First-principles data

compound  system  functional  remark  result
the transition state in the aqueous cleavage of the Ge-Si bond of Ge(OSiH3)3-SiH3 (a cluster model of SiGe under its native oxide) by water  3 further explicit waters, in pure water, direct path with no adduct; at this point: Ge-O forms, Ge-Si breaks and H transfer  B3LYP-D4/C-PCM  -  length of the Ge–Si bond to the leaving group 3.481 Å; magnitude of the imaginary wavenumber 109 cm⁻¹; d(Ge–O) of the forming bond 1.789 Å; angle between the incoming and leaving groups at the reaction center 69 degrees
second saddle point on the path by which water cleaves the Ge–Si bond of the SiGe model compound GeHF$_2$-SiH$_3$ in aqueous solution  3 further explicit waters, in pure water, associative path; at this point: Ge-Si breaks and H transfer  B3LYP-D4/C-PCM  -  length of the Ge–Si bond to the leaving group 3.522 Å; magnitude of the imaginary wavenumber 48 cm⁻¹
first transition state in the aqueous oxidation of the Ge-Si bond of Ge(SiH3)(OH)2-SiH3 (a cluster model of SiGe) by H2O2  3 further explicit waters, etchant at 1 mol/L, multistep oxidation; at this point: Si-O forms and 2 H transfers  B3LYP-D4/C-PCM  -  length of the Ge–Si bond to the leaving group 2.422 Å; magnitude of the imaginary wavenumber 693 cm⁻¹
second intermediate in the aqueous cleavage of the Ge-Si bond of GeH(SiH3)F-SiH3 (a cluster model of SiGe) by water  3 further explicit waters, in pure water, associative path; at this point: with the bond broken and a new group on the center  B3LYP-D4/C-PCM  -  length of the Ge–Si bond to the leaving group 4.198 Å; new Ge–O bond length 1.803 Å; ∠(new bond, bond to LG) 46 degrees
the second transition state in the aqueous oxidation of the Ge-Si bond of Ge(SiH3)2F-SiH3 (a cluster model of SiGe) by H2O2  3 further explicit waters, etchant at 1 mol/L, multistep oxidation; at this point: Ge-O forms, Ge-Si breaks, O-O breaks and 2 H transfers  B3LYP-D4/C-PCM  -  length of the Ge–Si bond to the leaving group 2.567 Å; magnitude of the imaginary wavenumber 126 cm⁻¹; d(Ge–O) of the forming bond 2.760 Å; angle between the incoming and leaving groups at the reaction center 39 degrees
the first transition state in the aqueous oxidation of the Ge-Si bond of GeH(SiH3)F-SiH3 (a cluster model of SiGe) by H2O2  3 further explicit waters, etchant at 1 mol/L, multistep oxidation; at this point: Si-O forms and 2 H transfers  B3LYP-D4/C-PCM  -  length of the Ge–Si bond to the leaving group 2.613 Å; magnitude of the imaginary wavenumber 499 cm⁻¹
the transition state in the aqueous cleavage of the Ge-Si bond of Ge(SiH3)2(OH)-SiH3 (a cluster model of SiGe) by HF2⁻  3 further explicit waters, etchant at 1 mol/L, direct path with no adduct; at this point: Ge-F forms, Ge-Si breaks and 2 H transfers  B3LYP-D4/C-PCM  a structure keeps a stray imaginary mode  length of the Ge–Si bond to the leaving group 3.551 Å; magnitude of the imaginary wavenumber 50 cm⁻¹; d(Ge–F) of the forming bond 1.858 Å; angle between the incoming and leaving groups at the reaction center 171 degrees
first intermediate in the aqueous cleavage of the Ge-Si bond of Ge(OSiH3)2(SiH3)-SiH3 (a cluster model of SiGe under its native oxide) by HF2⁻  3 further explicit waters, etchant at 1 mol/L, associative path; at this point: adduct  B3LYP-D4/C-PCM  -  length of the Ge–Si bond to the leaving group 2.391 Å; new Ge–F bond length 2.273 Å; ∠(new bond, bond to LG) 78 degrees
Ge(SiH$_3$)$_2$(OH)-SiH$_3$ cluster model of SiGe at the second transition state of Ge–Si cleavage by F⁻(aq)  3 further explicit waters, etchant at 1 mol/L, associative path; at this point: Ge-Si breaks  B3LYP-D4/C-PCM  -  length of the Ge–Si bond to the leaving group 3.247 Å; magnitude of the imaginary wavenumber 47 cm⁻¹
fourth intermediate in the aqueous oxidation of the Ge-Si bond of Ge(OH)3-SiH3 (a cluster model of SiGe) by H2O2  3 further explicit waters, etchant at 1 mol/L, multistep oxidation; at this point: with the bond broken and nothing in its place  B3LYP-D4/C-PCM  -  length of the Ge–Si bond to the leaving group 5.451 Å
transition state 2 of the GeH(OH)$_2$-SiH$_3$ + OH⁻ reaction in aqueous solution (Ge–Si scission, cluster model of SiGe)  3 further explicit waters, etchant at 1 mol/L, associative path; at this point: Ge-Si breaks  B3LYP-D4/C-PCM  -  length of the Ge–Si bond to the leaving group 3.256 Å; magnitude of the imaginary wavenumber 98 cm⁻¹
second intermediate in the aqueous cleavage of the Ge-Si bond of GeHF2-SiH3 (a cluster model of SiGe) by F⁻  3 further explicit waters, etchant at 1 mol/L, associative path; at this point: adduct  B3LYP-D4/C-PCM  -  length of the Ge–Si bond to the leaving group 2.417 Å; new Ge–O bond length 2.322 Å; ∠(new bond, bond to LG) 86 degrees
the first intermediate in the aqueous cleavage of the Ge-Si bond of GeH(OH)2-SiH3 (a cluster model of SiGe) by F⁻  3 further explicit waters, etchant at 1 mol/L, associative path; at this point: adduct  B3LYP-D4/C-PCM  -  length of the Ge–Si bond to the leaving group 2.386 Å; new Ge–F bond length 2.107 Å; ∠(new bond, bond to LG) 83 degrees
intermediate in the aqueous cleavage of the Ge-Si bond of Ge(OSiH3)3-SiH3 (a cluster model of SiGe under its native oxide) by F⁻  3 further explicit waters, etchant at 1 mol/L, associative path; at this point: adduct  B3LYP-D4/C-PCM  -  length of the Ge–Si bond to the leaving group 2.381 Å; new Ge–F bond length 2.038 Å; ∠(new bond, bond to LG) 84 degrees
the transition state in the aqueous cleavage of the Ge-Si bond of GeH(SiH3)(OH)-SiH3 (a cluster model of SiGe) by HF2⁻  3 further explicit waters, etchant at 1 mol/L, direct path with no adduct; at this point: Ge-F forms, Ge-Si breaks and H transfer  B3LYP-D4/C-PCM  -  length of the Ge–Si bond to the leaving group 3.161 Å; magnitude of the imaginary wavenumber 85 cm⁻¹; d(Ge–F) of the forming bond 1.859 Å; angle between the incoming and leaving groups at the reaction center 165 degrees
first intermediate in the aqueous oxidation of the Ge-Si bond of Ge(SiH3)(OH)2-SiH3 (a cluster model of SiGe) by H2O2  3 further explicit waters, etchant at 1 mol/L, multistep oxidation; at this point: with the bond whole  B3LYP-D4/C-PCM  -  length of the Ge–Si bond to the leaving group 2.746 Å